Computed values

compound	symmetry	case	method	remark	result
Ca2NiCu	R3m	-	r²SCAN+rVV10	-	formation energy -0.06 eV/atom
rutile SnO2	P42/mnm	Ta on Sn's site next to a vacancy of Sn	HSE06	Ta_Sn–v_Sn(+2) can rearrange into a lower defect; the host may rearrange around Ta_Sn–v_Sn(+2); a lower state of Ta_Sn–v_Sn(+2) may be missing; Ta_Sn–v_Sn(+1) can rearrange into a lower defect; the host may rearrange around Ta_Sn–v_Sn(+1); Ta_Sn–v_Sn can rearrange into a lower defect	transition level above valence band (+2/+1) 1.30 eV; transition level below conduction band (+2/+1) 1.54 eV
wurtzite ZnO	-	nearest-neighbor Na_Zn–Cu_Zn pair	HSE06	shallow levels aren't counted	highest stable charge 0 e; lowest stable charge -1 e
LaPtSn	P-62m	(0001) surface, ending in La3Pt over Pt2Sn3	r2SCAN	-	work function 2.89 eV
La(CO3)F	P-62m	(10-10)-oriented surface, terminated by O over C	r2SCAN	-	surface energy 0.61 J/m2
antiperovskite Ca3BiN	Pm-3m	N migration by the interstitial mechanism, path: the easiest	HSE06 on a learned potential's paths	-	migration barrier 1.09 eV
Ca2SiSe4	Pnma	P on Si's site	DD-RSH-CAM	-	transition level above valence band (+1/0) 2.71 eV; transition level below conduction band (+1/0) 1.50 eV; transition level above valence band (0/-1) 2.92 eV; transition level below conduction band (0/-1) 1.29 eV
Cu5Sc5O13	P1	(211) surface, ending in O over O and 2 O, from the bulk band edges	r2SCAN	-	electron affinity 5.38 eV